DFT results

formula	symmetry	system	theory	E_form [eV/atom]	observed
tetragonal InPd₂Pu₂	P4/mbm, #127	-	r²SCAN	-0.7	-
Mg16Sn16(CN2)N30	P1	no spin	r²SCAN	-0.4	-
rhombohedral Co₈Fe₃Ga₄Hf	R3̄m, #166	-	r²SCAN	-0.3	-
orthorhombic GeNiPt₂	Immm, #71	spin polarization neglected	r²SCAN	-0.2	-
NiAsO3	P1	-	r2SCAN+U+rVV10	-1.3	-
orthorhombic CuGa₂Rh	Cmme, #67	-	r²SCAN	-0.5	-
trigonal N₄Y₃Zr₂	P3̄m1, #164	-	r2SCAN+rVV10	-1.8	-
monoclinic BiCa₂O₆Sc	P2₁/c, #14	-	r2SCAN+rVV10	-2.8	-
monoclinic Cu₂GeHgS₂Se₂	C2, #5	-	r²SCAN	-0.3	-
monoclinic GeLiO₅Sb	Cc, #9	-	r2SCAN+rVV10	-1.9	-
hexagonal Al₄C₁₂Mo₈Nb₈O	P6₃/mmc, #194	spin polarization neglected	r²SCAN	-0.5	-
cubic AlFe₂V	Fm3̄m, #225	-	r2SCAN+rVV10	-0.3	-
tetragonal CNb₅₄	P4/mmm, #123	spin polarization neglected	r²SCAN	0.0	-
Fe2Ir	I4/mmm	-	r²SCAN	-0.2	-
Li16BeFe8B7O32	C2	-	HSE06	-2.1	-
rhombohedral BiSb₃Te₃	R3m, #160	-	r2SCAN+rVV10	-0.1	-
Mg16Hf7ZrO32	C2/m	-	r²SCAN	-3.2	-
monoclinic BrNaO₂	P2₁/c, #14	-	r²SCAN	-0.6	-
SrZrSe3	Pnma	-	HSEsol	-1.8	-
orthorhombic Ni₂Sc₃Si₃	Cmcm, #63	-	r2SCAN+rVV10	-0.9	-
hexagonal AgSiTm	P6̄2m, #189	-	r²SCAN	-0.6	-
cubic Mn	Fm3̄m, #225	spin polarization neglected	r²SCAN	0.5	Mn (β, P4332): formation enthalpy 2 kJ/mol, or 0.021 eV/atom (298 K)
orthorhombic Be₂S₃Zn	Cmc2₁, #36	-	r²SCAN	-1.1	-
Th2S3-type Ti2O3	Pnma	-	HSE06	-3.0	Ti2O3 (β, R-3c): formation enthalpy -3.1526 eV/atom (298 K)